Simulation summary

Ta5NbAs2P4 (Cm) | DFT (r2SCAN) (remark: doubtful: it includes the strain energy of another functional's geometry) | energy of mixing ΔE_mix (reference states: Nb3AsP2 and Ta3AsP2, both in space group Cm) 1.818 meV atom⁻¹